* gas-phase dissociative electron attachment e⁻ + 2-C5F8 → CF3CCCF2 + CF3⁻, parent molecule: octafluoro-2-pentyne: r2SCAN-D4//ωB97X-D3(BJ) (remark: not checked against measurements) thermochemical threshold Eth(0 K) 1.61 eV
* 3C-SiC [F-43m], Ga on C's site, charge -1, no free-carrier scattering, 1e20 defects/cm³: HSE06 (partly with r2SCAN force constants) + T-matrix and Boltzmann transport (remark: the same calculation in r2SCAN missed its lab check on dopants that give free carriers; the defect's scattering is probably a little low) mean phonon-defect scattering rate at 2 THz (force-constant perturbation only) 0.13 ns⁻¹, mean phonon-defect scattering rate at 3 THz (force-constant perturbation only) 0.71 ns⁻¹, mean phonon-defect scattering rate at 4 THz (force-constant perturbation only) 2.7 ns⁻¹, mean phonon-defect scattering rate at 6 THz (force-constant perturbation only) 27 ns⁻¹, mean phonon-defect scattering rate at 8 THz (force-constant perturbation only) 190 ns⁻¹, mean phonon-defect scattering rate at 12 THz (force-constant perturbation only) 110 ns⁻¹
* HfO2 [Pca21], C on O's site next to a vacancy of O, charge -1, spin 1/2, on the O site with 3 Hf at a mean 2.10 Å and the O site with 4 Hf at a mean 2.18 Å, about C1 symmetry, nucleus: Hf with 6 O at 2.09 to 2.21 Å, with the most spin: PBEsol on HSE06 geometries (remark: this charge is never the stable one; the electron may be partly the host's own) spin-up minus spin-down electron count in the atom's Voronoi cell 0.291 electrons
* isolated neutral I–Ta atom pair, lowest state found, φ defined by V(r) = (Z_1Z_2e²/4πε_0r)φ(r): scalar-relativistic r2SCAN (remark: not checked against measurements; lacks spin-orbit coupling, which matters here) screening function at r = 1.1 Å 0.00391, screening function at r = 1.2 Å 0.00283, screening function at r = 1.3 Å 0.00207, screening function at r = 1.4 Å 0.00150, screening function at r = 1.5 Å 0.00107, screening function at r = 1.6 Å 0.000732